{"formula": "Cu₂BiSbO₄", "sg": "P2₁/m, No. 11", "xc": "PBE+D3(BJ)", "mean first-shell distance at the O site [Å]": 2.082}
{"formula": "ordered Mg₀.₅Hg₀.₅O₅", "sg": "C2/m, No. 12", "xc": "DFT-PBEsol", "mean first-shell distance at the O site [Å]": 2.000}
{"formula": "InGaO3", "sg": "C2/m", "xc": "DFT (r2SCAN)", "mean first-shell distance at the O site [Å]": 2.069}
{"formula": "BaPO₃", "sg": "P2₁/c, No. 14", "xc": "DFT-PBEsol", "mean first-shell distance at the O site [Å]": 1.544}